First-principles data

formula; space group; method; result
CoAg₂Cu₃; P3̄m1, #164; MACE-MPA-0 (machine-learned potential); volume 14.0 Å³/atom
PtPd₄Se₈; R3̄m, #166; HSE06 hybrid DFT; density of states within about 0.4 eV of the Fermi level 0.240 states/eV per atom
Ru₅Co₇; P6̄m2, #187; PET-OMat-S (machine-learned potential); "elastic constant C44 104.2 GPa; Poisson's ratio (Hill average) 0.267"
Pd₂Pt₆In; Imm2, #44; r2SCAN meta-GGA; volume 15.6 Å³/atom